GGA-PBE gives Li₂FeTe₂ (space group P4̄m2) (biaxially strained by +0.5% in the (001) plane) (remark: not the ground state) a strain perpendicular to the (001) plane of -0.471 %.

GGA-PBE predicts that BaPt₂S₃ (space group P4₁2₁2) (biaxially strained by +0.8% in the (001) plane) has a strain perpendicular to the (001) plane of -0.666 %.

GGA-PBE gives BaAg₂Se₂ (space group I4/mmm) (biaxially strained by -1% in the (001) plane) a strain perpendicular to the (001) plane of 0.879 %.

GGA-PBE predicts that Fe₃Co₂Ni (space group P4/mmm) (biaxially strained by +1.5% in the (001) plane) has a strain perpendicular to the (001) plane of -2.330 %.

GGA-PBE predicts that palladium(II) selenide (space group P4₂/m) (biaxially strained by +3% in the (001) plane) has a strain perpendicular to the (001) plane of -2.991 %.

GGA-PBEsol gives SmRuSi (space group P4/nmm) (+1.6% biaxial strain in the (001) plane) a strain perpendicular to the (001) plane of -1.385 %.

GGA-PBEsol gives tetragonal lithium indium oxide (biaxially strained by +3.6% in the (001) plane) a strain perpendicular to the (001) plane of -4.562 %.

GGA-PBE predicts that ordered Cd₀.₅Zn₀.₅Te (space group P4̄m2) (biaxially strained by -3% in the (001) plane) has a strain perpendicular to the (001) plane of 3.437 %.

GGA-PBEsol predicts that ordered Al₀.₅Ga₀.₅As (space group P4̄m2) (biaxially strained by +0.8% in the (001) plane) has a strain perpendicular to the (001) plane of -0.777 %.

GGA-PBEsol predicts that tetragonal BaTiO3 (space group P4mm) (-2% biaxial strain in the (001) plane) has a strain perpendicular to the (001) plane of 3.064 %.

GGA-PBEsol gives Pb₂HfSnO₆ (space group P4/m) (biaxially strained by -2.25% in the (001) plane) a strain perpendicular to the (001) plane of 1.760 %.

GGA-PBEsol predicts that TiTa₃Co₈ (space group P4̄m2) (biaxially strained by -3% in the (001) plane) has a strain perpendicular to the (001) plane of 2.923 %.